With PBEsol ΔSCF on r²SCAN+rVV10 geometries, we obtain for a surface Hf atom (bonded to 7 O; 1.6 Å below the adsorbate-free surface's top heavy atom) beside intact adsorbed CO on hydroxylated m-HfO₂(1̄11) with terminal and bridging OH coverages of 2.3 and 2.3 nm⁻² (θ = 0.76 nm⁻²) (remark: its lab check passed, but had no case like this; less sure for a transition metal in a compound) a Hf 4f7/2 core-level shift with respect to the substrate line of 0.31 eV.